[PBE0-D3(BJ) on r2SCAN+rVV10 geometries] WO3 in non-crystalline form, reaction W-O + H2S → W-SH + H-O of one molecule with one W-O bond, one site chosen for a low-lying TS, d(W–O) = 1.94 Å, ∠W–O–W = 105°, 5 O on the attacked W, 2 W on the leaving O (remark: a learned potential made the glass; its cells are open ones, with large voids; the attacked bond doesn't fully break): calculated supercell bandgap at the Γ point in the transition state = 3.82 eV, calculated zone-center band gap of the reacted supercell = 3.12 eV
[r2SCAN on HSE06 geometries] hafnon (HfSiO4), N-N pair (N_O–N_O), charge +1, spin 1/2, about C1 symmetry, nucleus: N with 1 N at 1.37 Å, 1 Si at 1.76 Å and 2 Hf at 2.25 to 2.39 Å, part of the defect, 1.37 Å from the atom with the most spin (remark: a lower, rearranged state exists; in a test radical the isotropic part was over 25% off the all-electron value): isotropic ¹⁴N hfcc = 17.7 MHz, dipolar hyperfine coupling T of ¹⁴N (A∥ = A_iso + 2T) = 12.2 MHz
[ωB97X-D3(BJ)] the gas-phase insertion Ta(CH3)3Cl2 + SiF2 → Ta(SiF2CH3)(CH3)2Cl2: bond length r(Ta–C) (reactant 1, reacting bond) = 2.14 Å, Mayer bond order in reactant 1 of the Ta–C bond involved in the reaction = 1.10, net charge on the Ta atom in reactant 1 by Hirshfeld partitioning = 0.68 e
[PBEsol on r2SCAN geometries] titanium nitride TiN [Fm-3m], Ir interstitial defect (Ir_i) (remark: not checked against measurements): E_sol(Ir) vs. bulk Ir = 10.92 eV
[PBEsol on rescaled r2SCAN geometries] tungsten silicide WSi2 [I4/mmm], free-standing (110) slab, 1.14 nm thick,, 5-atomic-layer slab, ordered N adsorption on the top side at a coverage of 5.6 × 10¹⁴ atoms/cm², conduction along [1-10] at 300 K (remark: not checked against measurements): ballistic conductance per unit width = 7.23 G₀/nm, area-specific ballistic conductance G_bal/A = 0.493 ×10¹⁵ S/m², bulk-normalized ballistic conductance per area = 3.59, conductivity normalised by its bulk value at the same constant τ = 1.51, fraction of the adsorbate-free film's ballistic conductance along the same lattice direction = 1.04
[r2SCAN on HSE06 geometries] gallium phosphide GaP, Zn-Mg pair (Zn_Ga–Mg_Ga), charge -1, spin 1/2, about Cs symmetry, nucleus: Zn with 4 P at 2.34 to 2.40 Å, part of the defect, 2.36 Å from the atom with the most spin (remark: probably depends on the cell's size): zinc-67 nuclear quadrupole coupling constant (NQCC) = 13.1 MHz, local spin population from Voronoi analysis = 0.027 electrons
[HSE] In vacancy in the interfacial region between Al2O3 and the As-terminated In0.5Ga0.5As(001) substrate, in In0.5Ga0.5As, 2.3 Å off interface 2, lower face (001) of In0.5Ga0.5As terminated by As against Al2O3, bonded to 4 As (remark: one site in one model; shallow levels aren't counted; the defect moves or rebonds away from this site): charge state with the lowest formation energy at every Fermi level in the In0.5Ga0.5As gap = 1 e
[rev-vdW-DF2] subsurface interstitial S under the Si-terminated NbSi2(10-12) surface, 1.0 S atoms/nm², most stable site up to 2.15 Å deep (remark: a host atom moved far off its site; metastable, as a structure with a displaced host atom lies over 1 eV lower): maximum host-atom displacement = 1.23 Å, host deformation energy = 4.23 eV
[r2SCAN+rVV10] ZrSiO4 in non-crystalline form, reaction Si-O + NH3 → Si-NH2 + H-O of one molecule with one Si-O bond, single typical site, bond length 1.68 Å, target Si coordination: 4 O, leaving O coordination: 2 Si and 1 Zr, angles to the bond at O: 87°, 123° (remark: this method missed its lab check on reaction energies; a learned potential made the glass; other bonds change too; the search is unsure in glasses with a metal): E(product) − E(empty glass) − E(free molecule) = 0.90 eV
[DD-r2SCAN] monoclinic HfO2, N-Ca pair (N_O–Ca_Hf), lowest-energy configuration for each charge state (remark: the supercell may bias an open shell's anisotropy; not checked against measurements): linear strain dependence of the formation energy under in-plane biaxial tension on (001), defect charge +1, Fermi level pinned at the valence band edge = -176 meV/%, strain derivative of the defect formation energy under uniaxial tension along [100], charge state +1, Fermi level at the VBM = -81 meV/%
[RPBE] Zr diffusing along the (10-12)[1-210] STGB of hcp Ru (remark: the same calculation in r2SCAN missed its lab check): Ea along [1-210], with any defect formation energy included = 3.42 eV, Ea along [10-1-1], with any defect formation energy included = 4.30 eV, minimum activation energy over directions, referenced to bulk diffusion = -1.01 eV, activation energy in the easiest direction minus the bulk value, plus the segregation energy = -1.95 eV
[r2SCAN+rVV10] amorphous GeO2, reaction Ge-O + HBr → Ge-Br + H-O of one molecule with one Ge-O bond, at one 1.74 Å bond picked as typical, with the attacked Ge bonded to 4 O, and the leaving O to 2 Ge at an angle of 127° to the bond, before the molecule comes (remark: a learned potential made the glass): attacked-Ge Bader charge = 2.51 e, Bader charge on the leaving O atom = -1.25 e
[RPBE//rev-vdW-DF2] reaction Si3H8* → SiH3SiH2* + SiH3* on Ni-terminated δ-Ni2Si(100) (axes b < a < c) precovered with 5.7 Cl per nm², cell cross-section 1.05 nm^2 (remark: an adsorbed state may be short-lived; it may split as it lands; only an estimate, as no saddle converged): forward barrier Ea,fwd, referenced to the adsorbed reactant = 1.30 eV
[DFT-LDA] antipolar orthorhombic (Pbca) Hf0.5Zr0.5O2 with Sc on 9.38% of the cation sites and V on 9.38% of the cation sites, stress-free, one quasi-random Hf13Zr13Sc3V3O64 cell (remark: not checked against measurements): E − E_Pca2_1 = 0.5 meV per formula unit
[DD-RSH-CAM] yttrium aluminum nitride YAl3N4 [Cm], Ba at the Al position (Ba_Al), ordered-alloy cell, site 2a, N coordination number 4, mean interatomic distance to these N atoms 1.96 Å (remark: a further charge may be stable; this method missed its lab check): minimum stable charge q_min = -1 e
[HSE] beta-Ga2O3, Hf-Ca pair (Hf_Ga–Ca_Ga), charge +1, spin 1/2, on the Ga site with 6 O at a mean 2.00 Å and the Ga site with 6 O at a mean 2.00 Å, about C1 symmetry, nucleus: O with 3 Ga at 1.86 to 1.95 Å, 2.75 Å from the atom with the most spin: ¹⁷O A-tensor eigenvalue of smallest magnitude = -0.77 MHz, principal component of A(¹⁷O) with the second-largest magnitude = -1.10 MHz, ¹⁷O A-tensor eigenvalue of largest magnitude = -24.6 MHz, core-polarization contribution to the ¹⁷O isotropic hyperfine coupling constant = 6.32 MHz